* Mg5ZnO6 (space group C2/m), Zn self-interstitial (Zn_i): r2SCAN with HSE06 band edges (remark: further charges may be stable) number of unpaired spins in charge state +2 0.00, number of unpaired spins in charge state +1 1, number of unpaired spins in charge state 0 0.00
* AgCuCdSiTe4 (space group I-4), Si-site vacancy (V_Si): r2SCAN+rVV10 with HSE06 band edges number of unpaired spins in charge state +2 0.00, number of unpaired spins in charge state 0 0.00, number of unpaired spins in charge state -1 1, number of unpaired spins in charge state -2 2
* double perovskite La2MgPtO6, Pt-on-Mg antisite defect (Pt_Mg): r2SCAN with HSE06 band edges number of unpaired spins in charge state +2 0.00, number of unpaired spins in charge state +1 1, number of unpaired spins in charge state 0 2, number of unpaired spins in charge state -2 0.00
* BaBiBS4 (space group C2/m), B-site vacancy (V_B): r2SCAN with HSE06 band edges number of unpaired spins in charge state +3 0.00, number of unpaired spins in charge state +2 1, number of unpaired spins in charge state +1 0.00, number of unpaired spins in charge state -1 0.00, number of unpaired spins in charge state -3 0.00